Computed values

Calculations on Al on Si's site next to interstitial Cr in diamond cubic Si (Fd-3m) (net spin 4 μB at charge +1 and 5 μB at charge 0) with HISS (remark: such values missed their lab check) yield a relaxation energy in charge state +1, from the equilibrium geometry of charge state 0 of 0.07 eV, a Huang–Rhys factor in charge state +1, starting from the geometry of charge state 0 of 3.1, an energy of the effective phonon mode at charge +1, 1D configuration coordinate for the +1/0 transition of 23 meV, a relaxation energy in charge state 0, from the equilibrium geometry of charge state +1 of 0.08 eV, a Huang–Rhys factor in charge state 0, starting from the geometry of charge state +1 of 3.3 and an energy of the effective phonon mode at charge 0, 1D configuration coordinate for the +1/0 transition of 24 meV.

Calculations on a surface O atom (bonded to H and Si, and to Ga of the adsorbate; donating an H bond to O; 0.1 Å below the adsorbate-free surface's top heavy atom) beside the adsorbed product of the step O-GaEt2* + O3 → O-GaEt(OOOEt)* (earlier: GaEt3 binds at O-H and loses Et as C2H6) on α-cristobalite SiO₂(101) surface with 4.9 single silanol groups per nm² (0.61 nm⁻² coverage) with r²SCAN on r²SCAN+rVV10 geometries (remark: the product may have lower forms) yield a Q_Bader of O (ground state) of -1.46 e and a Bader charge on core-ionised O, counting the hole's positive charge of -1.04 e.

With binary-encounter-Bethe (BEB) theory on G0W0 levels//ωB97X-D3(BJ), we obtain for gaseous GeEtCl (name: chloro(ethyl)germanium) (remark: not checked against measurements) an electron-impact ionization rate constant (Maxwellian EEDF, Te = 2 eV) of 4.6e-16 m³/s, an electron-impact ionization rate constant (Maxwellian EEDF, Te = 3 eV) of 3.5e-15 m³/s, an electron-impact ionization rate constant (Maxwellian EEDF, Te = 5 eV) of 2.1e-14 m³/s and an electron-impact ionization rate constant (Maxwellian EEDF, Te = 10 eV) of 1e-13 m³/s.

With ωB97M-V/SMD//B3LYP-D4, we obtain for the first transition state in the aqueous cleavage of the Si-O bond of Si(OH)2-O in the ring Si(OH)2O(SiH2O)3 (a cluster model of SiO2) by H3PO4 with H3O⁺ (3 further explicit waters, etchant at 1 mol/L, its parts already together, associative path; at this point: Si-O forms and H transfer) a Si(central)–O(leaving) Wiberg index of 0.70, a central Si atomic charge (IAO) of 1.89 e, a charge of the departing O atom in the intrinsic atomic orbital basis of -1.01 e and a Wiberg index for the partially formed Si-O bond of 0.28.

With r²SCAN on HSE06 geometries, we obtain for a Lu atom occupying a Hf lattice site adjacent to a Zr atom occupying a Hf lattice site in monoclinic HfO₂ (P2₁/c) (charge 0, spin 1/2, about C1 symmetry, nucleus: Hf with 7 O at 2.04 to 2.20 Å, 2.11 Å from the atom with the most spin) (remark: the isotropic part lacks core polarization) an isotropic component of the ¹⁷⁷Hf hyperfine tensor of -18.2 MHz and a ¹⁷⁷Hf dipolar HFC A_dip (A∥ = A_iso + 2A_dip) of -0.61 MHz.

With LAK ΔSCF on r²SCAN geometries, we obtain for an O atom (neighbours Ga at 1.85 Å (which has 4 O), Ga at 1.92 Å (5 O), In at 2.06 Å (4 O)) in amorphous 1:2:1 indium-gallium-zinc oxide (non-defective cell, melt-quench realization 6) (remark: not checked against measurements; a learned potential made the glass) an O 1s core-level shift (CLS) from the mean O binding energy in the pristine film of 0.05 eV.

Calculations on Rh on C's site in C (Fd-3m) (net spin 1 μB at charge 0 and 0 μB at charge -1) with HSE06 (remark: the spin is unsure; such values missed their lab check) yield a free-to-bound emission linewidth at 0 K (hole capture in charge state -1) of 0.24 eV.

With harmonic transition-state theory on r²SCAN+rVV10//rev-vdW-DF2, we obtain for the reaction CF2C(O)CC(CF)O* → CC(O)CC(CF2)O* + F* on Al/Cu-terminated η2-CuAl(001) (axes b < c < a) (remark: the same calculation in rev-vdW-DF2 missed its lab check on barriers; no saddle, as the path falls straight to the products) a log10(k1/s⁻¹), forward step, T = 200 °C of 13.0, a log10(k1/s⁻¹), forward step, T = 300 °C of 13.1, a log10(k1/s⁻¹), forward step, T = 400 °C of 12.9 and a log10 of the reverse rate coefficient in s⁻¹ per surface site at 300 °C, for unit coverages of the reacting species of -9.0.

Calculations on S diffusion along the coincidence interface of Cu(111) with bcc Ta(110) (matched at 14:10 surface cells, rotated by 10.2°, Ta strained by 3.1% and -2.7%) with PBEsol (remark: the same calculation in r2SCAN missed its lab check; an idealized interface) yield an Ea along [1̄01], with any defect formation energy included of 1.92 eV, an Ea along [12̄1], with any defect formation energy included of 1.92 eV, an activation energy difference relative to bulk diffusion, along the easiest direction of 0.31 eV and an activation energy in the easiest direction minus the bulk value, plus the segregation energy of -1.17 eV.

Calculations on the homogeneous gas reaction SiCl(CH₃)₃ + CF₃ → SiCl(CH₂)(CH₃)₂ + CHF₃ (abstraction route) with PW6B95-D3(BJ)//ωB97X-D3(BJ) (remark: the same calculation in ωB97M-V missed its lab check on activation energies) yield a Δ‡H at 298 K (doublet PES, referenced to separated reactants) of 33.6 kJ/mol.

Calculations on a Zn atom (bonded to 3 O; to 4 O without the defect; 2.96 Å from the defect) at interstitial H (charge -1; as H on metal; nearest metals Zn at 1.6 Å, Zn at 1.9 Å, In at 2.2 Å, Zn at 3.0 Å and Zn at 3.1 Å) in amorphous In-Zn mixed oxide with a molar In-to-Zn ratio of 1:3 with r²SCAN (remark: such values missed their lab check; a learned potential made the glass; usually not the lowest form at this charge) yield a ⁶⁷Zn C_Q of 50.8 MHz and an EFG asymmetry parameter η of 0.65.

Calculations on a C atom occupying an O lattice site adjacent to a Ga atom occupying a Zr lattice site in monoclinic ZrO₂ (P2₁/c) (charge +2, spin 1/2, on the O site with 3 Zr at a mean 2.09 Å, about C1 symmetry, nucleus: C with 2 O at 1.34 Å, 1 Ga at 1.90 Å and 1 Zr at 2.68 Å, part of the defect and with the most spin) with r²SCAN on HSE06 geometries yield a N↑ − N↓ in the atom's Voronoi cell of 0.475 electrons.

With r²SCAN+rVV10, we obtain for the reaction B-N + CH3OH → B-OCH3 + H-N of one molecule with one B-N bond in amorphous SiBCN with 8 at.% H (Si₂₈B₂₄N₅₄C₈H₁₀ model) (at one 1.43 Å bond picked as typical, with the attacked B bonded to 2 N and 1 C, and the leaving N to 2 B and 1 Si at angles of 107° and 120° to the bond, before the molecule comes) (remark: the glass is a bond-switching model) a Bader charge on the attacked B atom of 2.12 e and a QTAIM charge of the leaving N atom of -2.24 e.

With r²SCAN with a full core hole, we obtain for an O atom (neighbours Ga at 1.82 Å (which has 4 O), Ga at 1.92 Å (4 O), Zn at 1.99 Å (4 O)) in amorphous 1:3:2 indium-gallium-zinc oxide (quenched, defect-free, sample ID 5, 1 eV broadening applied, energy calibrant: measured ZnO peak) (remark: such values missed their lab check; a learned potential made the glass) an O K-edge absorption onset at a cross section of 0.25 Mb of 532.37 eV, a center of gravity of the O K-edge absorption from 528 to 548 eV of 538.85 eV, an O K-edge XANES peak energy (peak 1 of 3) of 534.2 eV, an energy position of oxygen K-edge XANES peak 2 of 3 of 538.0 eV and a hν at O K-edge XAS peak 3 of 3 of 541.4 eV.

With RPBE//r²SCAN+rVV10, we obtain for the reaction N-H* + V(NMe2)4 → N-V(NMe2)3* + HNMe2 (first ligand exchange) on β-Si₃N₄(0001) terminated with 6.0 NH₂ and 6.0 NH groups per nm² (1.50 nm² surface cell) (remark: r2SCAN+rVV10 missed its lab check on barriers; includes a rearrangement after desorption) a maximum uphill energy along the full pathway through desorption, from any state to any later one of 2.87 eV.

With PBE0-D3(BJ) on r²SCAN+rVV10 geometries, we obtain for the reaction Sn-O + CH3OH → Sn-OCH3 + H-O of one molecule with one Sn-O bond in amorphous SnO2 (at the bond with the lowest transition state found) (remark: barely checked against measurements; a learned potential made the glass; probably about 0.2 eV too low, to judge by coupled cluster on molecules; the search is unsure in glasses with a metal; the molecule may have easier ways to react; the attacked bond doesn't fully break; includes the molecule's move from another atom, where it may react more easily) an activation energy Ea from the lowest-energy pre-reaction state at the bond of 0.77 eV.